Si0.5Ge0.5(100), with OH on each dimer's Si and H on its Ge, on alternate sides of the row, reaction Ge-H* + BuSH → Ge-SBu* + H2 (BuSH = butanethiol), 1.22 nm² cell; r2SCAN+rVV10 (remark: this method missed its lab check on barriers; one random arrangement of the alloy); activation barrier from the adsorbed state: 1.64 eV; transition-state level, with the zero of energy at the separated reactants: 0.95 eV
H-passivated Si(001)-(2×1) with nonrebonded SB step edges, reaction BCl3(g) + H* → BCl2* + HCl(g) (exchange with a surface group; the two bonds swap partners) at a surface Si atom at a step's edge, 4.73 nm² cell; ωB97M-V//r2SCAN+rVV10 (remark: not checked against measurements); activation energy from the adsorbed state: 2.25 eV; ΔE‡ measured from the infinitely separated reactants: 1.89 eV; reverse reaction barrier relative to the adsorbed product state: 1.55 eV; energetic span of the reaction path, desorption included (largest rise from any state to a later one): 2.25 eV
a-SiO<sub>2</sub> slab with 4.1 surface OH per nm², reaction C8H11O3Si* + H* → C8H12O3Si at a full inhibitor layer of trimethoxy(phenyl)silane (bound by SiPh(OMe)3 + H* → SiC8H11O2* + CH4O; 2.1 per nm²), 1.45 nm² cell; HSE06-D3(BJ)//r2SCAN+rVV10 (remark: r2SCAN+rVV10 missed its lab check on layers' densities and losses; one patch of a glass that a learned potential made; the reference surface relaxed to a lower form; the slab has a lower form); activation energy barrier: 1.70 eV; E<sub>rxn</sub>, adsorbed final state: 1.69 eV; ΔE<sub>rxn</sub> to the separated products: 2.93 eV; gaseous product desorption energy: 1.24 eV
hydroxylated β-Ga<sub>2</sub>O<sub>3</sub>(010) with 5.8 terminal and 5.8 bridging OH/nm², reaction O-GaMe2* → O-Ga(CH2)* + CH4 (hydrogen transfer between ligands; following O-H* + GaMe3 → O-GaMe2* + CH4; the grafted Ga is bonded to one O and one OH of the surface), 1.37 nm² cell; rev-vdW-DF2//r2SCAN+rVV10 (remark: not checked against measurements; a lower path may exist; other bonds change too); reaction barrier: 2.50 eV; reverse reaction barrier relative to the adsorbed product state: 2.57 eV